DFT results

We ran PBEsol on the (415̄1)-twin boundary in WC-prototype TaN (remark: not checked against measurements; a lower structure may exist) and found that its excess energy of the grain boundary per unit area is 3.100 J/m².
We ran PBEsol on the Σ27 (552)[1-10] symmetric tilt grain boundary in bcc Mo (remark: the same calculation in r2SCAN missed its lab check) and found that its excess energy of the grain boundary per unit area is 2.162 J/m².